- cubic CrReO$_{4}$ (space group P-43m, No. 215), $\mathrm{N_{O}}$ defect, 6.25% N: r2SCAN+rVV10 net spin moment of the cell 19 μB, largest spin moment on one atom 3.151 μB
- W2MoS6 (space group Cm), sheet, 1 layer: PET-MAD-S 1.6+D3(BJ) (machine-learned potential) cleavage energy 0.50 J/m²
- monoclinic LaYO$_{3}$(010) slab (space group P2$_{1}$/m, No. 11), 3.8 Å film: PBE0@PBE theoretical band gap 5.30 eV
- tetragonal Zr$_{2}$CN(110) slab (space group P4/mmm, No. 123), 4.7 Å film: RPBE (remark: doubtful: it includes the strain energy of another functional's geometry) surface energy 1.35 J/m²
- cubic Na$_{4}$HF$_{3}$ (space group Pm-3m, No. 221): rev-vdW-DF2 volume 12.7 Å³ per atom
- tetragonal Cs$_{2}$PdHgCl$_{6}$ (space group I4/mmm, No. 139): revTPSS (remark: doubtful: it includes the strain energy of another functional's geometry) formation energy -1.18 eV per atom
- trigonal Cd$_{3}$S$_{2}$Se (space group P3m1, No. 156): HSE06@PBE theoretical widest gap near the Fermi level 1.457 eV, theoretical gap between filled and empty levels 1.457 eV
- trigonal ScInGa$_{2}$O$_{6}$(10-10) slab (space group P-3m1, No. 164), 11.5 Å film: GGA-PBE (remark: doubtful: it includes the strain energy of another functional's geometry) surface energy 0.89 J/m²
- tetragonal CuInTe$_{2}$(110) slab (space group I-42d, No. 122), 8.7 Å film: DFT-LDA mean distance to the nearest neighbour 2.543 Å, distance between the film's outermost nuclei 6.907 Å, shortest distance between two atoms 2.446 Å
- NaLiC2 (space group C2), neutral C vacancy (site 3 of 3), 24-atom cell, from the pure elements: RPBE (remark: doubtful: it includes the strain energy of another functional's geometry) formation energy 3.16 eV
- trigonal ordered MoS$_{0.5}$Te$_{1.5}$ (space group P3m1, No. 156), neutral $\mathrm{V_{Te}}$ defect (site 2 of 3), 24-atom cell: rVV10 mean outward shift of the defect site's first shell of neighbours -0.103 Å, largest shift of a host atom 0.127 Å
- monoclinic Bi$_{2}$Se$_{2}$S (space group P2/m, No. 10): DFT-LDA theoretical band gap 0.20 eV